At the r2SCAN meta-GGA level, ZrPd7Sb2 (I4/mmm, No. 139) shows a 4d orbital population per Zr atom (occupied states) of 2.8, a barycentre of the filled part of the Zr 4d band referenced to the Fermi energy of -3.52 eV, a 4d orbital population per Pd atom (occupied states) of 9.3, a barycentre of the filled part of the Pd 4d band referenced to the Fermi energy of -3.58 eV, a 5s orbital population per Sb atom (occupied states) of 1.6 and a barycentre of the filled part of the Sb 5s band referenced to the Fermi energy of -10.33 eV.
At the r2SCAN meta-GGA level, MgZnMo2N4 (P-3m1) shows a shear modulus G of 134 GPa, an elastic modulus (E) of 344 GPa, a Poisson's ratio of 0.28, a ρ of 7.11 g cm⁻³, a hydrostatic bulk modulus of 264 GPa and a universal anisotropy index A^U of 1.8.
According to r2SCAN meta-GGA, Ta5Nb4Pd2 (C2/m, No. 12) has a 5d orbital population per Ta atom (occupied states) of 4.0, a barycentre of the filled part of the Ta 5d band referenced to the Fermi energy of -2.09 eV, a 4d orbital population per Nb atom (occupied states) of 4.3, a barycentre of the filled part of the Nb 4d band referenced to the Fermi energy of -1.92 eV, a 4d orbital population per Pd atom (occupied states) of 9.1 and a barycentre of the filled part of the Pd 4d band referenced to the Fermi energy of -4.08 eV.
According to r2SCAN meta-GGA, Sr2Pt2Sn (C2/c) has a bandgap calculated with spin–orbit coupling (SOC) of 0.00 eV.
According to r2SCAN meta-GGA, YMnPd6 (P4/mmm, No. 123) has a D(EF) of 0.75 per eV per atom.
At the r2SCAN meta-GGA level, Ta4Nb3Co6 (R-3m, No. 166) shows a volume per atom of 14.2 Å³/atom.
At the r2SCAN meta-GGA level, LiCuNpS3 (Cmcm) shows a Vzz(Li) of -0.054 ×10²¹ V/m², an asymmetry parameter of the electric field gradient at Li of 0.34, a magnitude of e²qQ/h at the Li site of 0.052 MHz, a highest zero-field quadrupole resonance frequency of the Li nuclei of 0.026 MHz, a Vzz(Cu) of 0.68 ×10²¹ V/m² and an asymmetry parameter of the electric field gradient at Cu of 0.21.
At the r2SCAN meta-GGA level, Sc4SiSe3 (I4/mmm, No. 139) shows a bulk modulus B0 of 85 GPa.
According to r2SCAN+U, Tl2CrF5 (P4/mmm) has an average electron effective mass of 1.40 mₑ.
According to r2SCAN meta-GGA, Ca3ScHf2P6 (C2/m) has a product of resistivity and electron mean free path along the least favourable axis of 63.9 ×10⁻¹⁶ Ω m².
According to r2SCAN+rVV10, C4H6ClLiN2 (Pca21, No. 29) has an electron effective mass along c of 2.7 mₑ, an electron effective mass along [100] of 4.5 mₑ and an electron effective mass along b of 15 mₑ.
At the r2SCAN meta-GGA level, LiEu4Ti3O12 (P-1, No. 2) shows an avg. Bader vol. (Li) of 2.8 Å3, an avg. Bader vol. (Eu) of 15.0 Å3, an avg. Bader vol. (Ti) of 6.7 Å3 and an avg. Bader vol. (O) of 12.5 Å3.
According to r2SCAN meta-GGA, ZrCoPt2 (P4/mmm, No. 123) has an ε″ (interband, 0.5 eV) of 26, an ε″ (interband, 0.75 eV) of 23, an ε″ (interband, 1 eV) of 27, an ε″ (interband, 1.25 eV) of 31, an ε″ (interband, 1.5 eV) of 31 and an ε″ (interband, 2 eV) of 40.
At the r2SCAN meta-GGA level, ordered Ta2Ga0.5Al0.5B (P-6m2, No. 187) shows a magnitude of e²qQ/h at the Al site of 14.9 MHz, a highest zero-field quadrupole resonance frequency of the Al nuclei of 4.48 MHz, a Vzz(B) of 0.09 ×10²¹ V/m², an asymmetry parameter of the electric field gradient at B of 0.00, a magnitude of e²qQ/h at the B site of 0.093 MHz and a highest zero-field quadrupole resonance frequency of the B nuclei of 0.046 MHz.
According to r2SCAN meta-GGA, PdSCl4 (C2/c, No. 15) has a r2SCAN Eg w/o SOC of 0.34 eV.
According to r2SCAN+rVV10, C7H7NO4Se (P212121, No. 19) has a theoretical lowest direct bandgap of 3.14 eV.